Calculated properties

hydroxylated monoclinic HfO2(-111), with 2.3 terminal OH, 2.3 bridging OH and 2.3 H2O per nm², recoil ejection of H2O from the surface, kick along the outward normal to the group H2O as a whole, which has 1 O-Hf bond to the surface and whose O lies 0.25 Å below the highest atom, 1.31 nm² cell at 0 K, one trajectory after a recoil of 1.59 eV by r2SCAN molecular dynamics (remark: may be off, as the trajectory didn't conserve energy well) → net restoring force F acting on the recoiling H2O at 13.3 fs 1.05 eV/Å, net restoring force F acting on the recoiling H2O at 29.8 fs 0.59 eV/Å, net restoring force F acting on the recoiling H2O at 49.3 fs 0.38 eV/Å, net restoring force F acting on the recoiling H2O at 71.8 fs 0.22 eV/Å, net restoring force F acting on the recoiling H2O at 100.3 fs 0.09 eV/Å
amorphous Al2O3 bearing OH, in a rearranged configuration, recoil ejection of H2O from the surface, H2O launched as a whole with 1.923 eV along the outward normal, its O having 1 bond to surface Al and lying 1.98 Å below the outermost atom, 1.11 nm² surface cell, T = 0 K, single trajectory by r2SCAN molecular dynamics (remark: may be off, as the trajectory didn't conserve energy well; a learned potential made the glass) → net restoring force F acting on the recoiling H2O at 206.8 fs 0.01 eV/Å